Simulation summary

Compound, Space group, System, Functional, Remark, Ionization potential (IP) [eV]
GaCrO3(0001) slab, R-3, -, r²SCAN, -, 5.34
CsBi3Se5, Pnma, (100) surface, r2SCAN+rVV10, -, 4.42
orthorhombic perovskite praseodymium indate(121) slab, -, -, r²SCAN, 4f levels left out, 6.06
AgGeON(010) slab, Pmc2_1, -, r²SCAN, -, 5.30
CaSe, F-43m, (110) surface, r2SCAN+rVV10, -, 5.31
π-gadolinium orthoborate(010) slab, C2/c, -, r²SCAN, -, 6.19
orthorhombic bismuth metasilicate(310) slab, Cmc2_1, -, r2SCAN+rVV10, -, 6.13
CdGaPS(11-20) slab, R3m, -, r2SCAN+rVV10, -, 5.80
BaGd2O4, Pnma, (001) surface, r²SCAN, -, 4.62
černýite (copper cadmium tin sulphide), -, (001) surface plane, r2SCAN+rVV10, -, 5.16
calcium magnesium dioxide(10-14) slab, R-3m, -, r²SCAN, -, 4.59
Ra5Nb4O15(0001) slab, P-3m1, -, r²SCAN, -, 4.84
defect chalcopyrite zinc gallium sulfide(100) slab, -, -, r2SCAN+rVV10, -, 6.52
TlGdMo2O8, Pbcn, (010) surface, r2SCAN+U, -, 6.70
bismuth titanate niobate(10-1) slab, P2_1, -, r2SCAN+rVV10, -, 6.63
silicon(IV) selenide(100) slab, P2_1/c, -, r2SCAN+D4, -, 6.11